r²SCAN+rVV10 run on bare Ir(111) surface, surface Ir atom (bonded to 9 Ir, and to O of the adsorbate; level with the adsorbate-free surface's top heavy atom) beside intact adsorbed WOCl4, adsorption density 0.98 nm⁻² (remark: partly dissociated, with a bond stretched by over 18%; at best metastable, as a reacted form is lower) finished: shortest bond length Ir-Ir = 2.66 Å, longest bond length Ir-Ir = 2.82 Å, bond length Ir-O (to the adsorbate) = 2.08 Å